DFT-r2SCAN predicts that OsUB4 (space group Pbam, no. 55) has a ρ of 12.70 g/cm3, a decomposition energy (negative if stable) of -28 meV atom⁻¹, a cohesive energy per atom of 6.92 eV atom⁻¹ and a total density of states (TDOS) at EF of 0.48 per eV per atom.

r2SCAN+U gives CrMn2Cl6 (space group Pnnm, no. 58) an average altermagnetic spin splitting of 0.106 eV.

DFT-r2SCAN predicts that Cs2Ga2GeSb4 (space group Ibam) has a net magnetic moment μ of 0.00 μB per atom.

r2SCAN+D4 gives Bi2RhU2 (space group Pn-3m, no. 224) an average volume per atom of 28.7 Å3/atom.

a fit to the RPA's screening (on r2SCAN's bands) gives TlK2Cl3 (space group Cmmm, no. 65) a reciprocal screening length of 1.27 Å⁻¹.

DFT-r2SCAN predicts that TcWNa2O6 (space group P2_1/c, no. 14) has a formation energy from the elements of -2.12 eV atom⁻¹.

DFT-PBE predicts that PrPdSn (space group Pnma) has a formation energy from the elements of -0.89 eV atom⁻¹.

DFT-r2SCAN predicts that Co2LiO4 (space group P2/m, no. 10) has a ρ of 4.90 g/cm3, a decomposition energy (negative if stable) of 45 meV atom⁻¹ and a cohesive energy per atom of 4.67 eV atom⁻¹.